According to HISS, a Ga vacancy with added H near the interface of amorphous Al2O3 on amorphous InGa3Zn2O8 (within non-crystalline InGa3Zn2O8, 2.2 Å from interface no. 1) (remark: one site in one model; shallow levels aren't counted; the defect moves or rebonds away from this site; includes a wider rearrangement of the stack) has a q(EF = E_VBM), a-InGa3Zn2O8 of 2 e and an equilibrium charge state at EF = EC in a-InGa3Zn2O8 of -2 e. According to TASK, a near-interface Ga vacancy with 3 added H in an amorphous HfO2/amorphous InGa3Zn2O8 stack (within non-crystalline InGa3Zn2O8, 3.0 Å from interface no. 1) (remark: one site in one model; shallow levels aren't counted; includes a wider rearrangement of the stack) has a q(EF = E_VBM), a-InGa3Zn2O8 of 3 e and an equilibrium charge state at EF = EC in a-InGa3Zn2O8 of 0.00 e.